Computed values

When zinc blende GaN with Sc on 16.7% of the cation sites (stress-free, one quasi-random Ga40Sc8N48 cell) is calculated with HSE06 on r²SCAN+rVV10 geometries (remark: not checked against measurements), the energy relative to the wurtzite phase is 39.5 meV per formula unit.